{"formula": "CsMnCl3", "sg": "R-3m", "measured": "formation enthalpy = -228.8 kcal/mol, or -1.984 eV/atom (CsMnCl3-I, rhombohedral, 298 K, solution calorimetry)", "xc": "r²SCAN+U", "formation enthalpy [eV per atom]": -1.96}
{"formula": "orthorhombic CaCsBr₂Cl", "sg": "Cmcm, no. 63", "xc": "DFT-PBE", "formation enthalpy [eV per atom]": -2.09}
{"formula": "trigonal Pd₂HgS₃", "sg": "P3̄m1, no. 164", "xc": "DFT-r2SCAN", "formation enthalpy [eV per atom]": -0.36}
{"formula": "trigonal TaNi₂La₃O₉", "sg": "P3̄m1, no. 164", "xc": "r²SCAN+U", "formation enthalpy [eV per atom]": -2.98}
{"formula": "rhombohedral Mg₃SmN₃", "sg": "R3m, no. 160", "xc": "DFT-r2SCAN", "formation enthalpy [eV per atom]": -1.08}
{"formula": "rhombohedral Co₂TaScSb₂", "sg": "R3m, no. 160", "xc": "DFT-PBE", "formation enthalpy [eV per atom]": -0.58}
{"formula": "orthorhombic Co₂Fr₅O₇", "sg": "Cmm2, no. 35", "xc": "r²SCAN+U", "formation enthalpy [eV per atom]": -1.16}
{"formula": "tetragonal RbK₂O₃N", "sg": "I4cm, no. 108", "xc": "DFT-r2SCAN", "formation enthalpy [eV per atom]": -1.05}
{"formula": "cubic Cr₂Ta", "sg": "Fd3̄m, no. 227", "measured": "formation enthalpy = -27 kJ/mol (cubic, 298 K)", "xc": "DFT-PBE", "formation enthalpy [eV per atom]": -0.12}
{"formula": "alpha-SnSe", "sg": "Pnma, no. 62", "measured": "formation enthalpy = -21.7 kcal/mol (298 K, hot-zone calorimetry)", "xc": "DFT-PBE", "formation enthalpy [eV per atom]": -0.44}
{"formula": "orthorhombic FeMnSc₂Si₂", "sg": "Pmc2₁, no. 26", "xc": "DFT-r2SCAN", "formation enthalpy [eV per atom]": -0.64}
{"formula": "orthorhombic HfMgS₃", "sg": "Fddd, no. 70", "xc": "DFT-r2SCAN", "formation enthalpy [eV per atom]": -1.73}
{"formula": "tetragonal GdSF", "sg": "P4/nmm, no. 129", "xc": "DFT-PBE", "formation enthalpy [eV per atom]": -2.98}
{"formula": "orthorhombic Zr₃ON₃I", "sg": "Cmcm, no. 63", "xc": "DFT-r2SCAN", "formation enthalpy [eV per atom]": -2.06}
{"formula": "monoclinic TaON", "sg": "P2₁/m, no. 11", "xc": "DFT-r2SCAN", "formation enthalpy [eV per atom]": -2.09}
{"formula": "Pd7Se2", "sg": "P21/c", "xc": "DFT-PBE", "formation enthalpy [eV per atom]": -0.16}
{"formula": "Ba2FeF6", "sg": "I4/mmm", "xc": "DFT-r2SCAN", "formation enthalpy [eV per atom]": -3.58}
{"formula": "rhombohedral FeHgO₃", "sg": "R3̄c, no. 167", "xc": "DFT-r2SCAN", "formation enthalpy [eV per atom]": -0.90}
{"formula": "cubic Cs₂O", "sg": "Fd3̄m, no. 227", "measured": "Cs2O (anti-CdCl2 type, R-3m): formation enthalpy = -346 kJ/mol", "xc": "r²SCAN+rVV10", "formation enthalpy [eV per atom]": -1.19}
{"formula": "rhombohedral TlRb₂Sb₃", "sg": "R3m, no. 160", "xc": "HSEsol", "formation enthalpy [eV per atom]": -0.33}
{"formula": "hexagonal PdSmSb", "sg": "P6₃mc, no. 186", "xc": "DFT-PBE", "formation enthalpy [eV per atom]": -1.08}
{"formula": "orthorhombic Mn₂SrO₃", "sg": "Immm, no. 71", "xc": "r²SCAN+U", "formation enthalpy [eV per atom]": -2.33}
{"formula": "monoclinic FeMnLa₂O₆", "sg": "P2₁/c, no. 14", "xc": "DFT-PBE", "formation enthalpy [eV per atom]": -2.51}
{"formula": "MgCoNiGa", "sg": "F-43m", "case": "no spin", "xc": "DFT-r2SCAN", "formation enthalpy [eV per atom]": -0.14}